Calculated properties

crystal, case, functional, remark, activation barrier from the separately adsorbed reactants [eV]
the reaction Cu(hfac)(cod)* + H* → Cu(cod)* + Hhfac* on Al-terminated θ-CuAl2(001), "Hhfac: hexafluoroacetylacetone (enol), cod: 1,5-cyclooctadiene, hfac: hexafluoroacetylacetonate", r2SCAN+rVV10//rev-vdW-DF2, "the same calculation in rev-vdW-DF2 missed its lab check; a bond is so stretched that an adsorbate may be little more than its pieces; the barrier may be far too high, as the path may not begin at the reactant's lowest pose; only an estimate, as no saddle converged", 0.54
reaction between Al(CH3)2Cl and Co(tmeda)Cl2 giving Al(CH3)2Cl2 and Co(tmeda)Cl on the Al/Co-terminated (110) facet of CoAl (all species adsorbed), tmeda: tetramethylethylenediamine, r2SCAN+rVV10//rev-vdW-DF2, "the same calculation in rev-vdW-DF2 missed its lab check; the energy of spin polarization is rev-vdW-DF2's; close to its periodic image, so may depend on the cell's size; may be too high, as its change with spin is borrowed; only an estimate, as no saddle converged; the slab's lower magnetic state isn't used; further bonds break past the saddle", 0.44